DFT results

underdense amorphous InGaZnO4 of density 5.24 g/cm³, Ga atom (bonded to 4 O at 1.82 to 1.90 Å), defect-free quenched configuration #6 by DFT-r2SCAN (remark: such values missed their lab check; a learned potential made the glass) => ⁷¹Ga quadrupole coupling C_Q (eQV_zz/h) -18.9 MHz, asymmetry parameter of the nuclear quadrupole interaction 0.62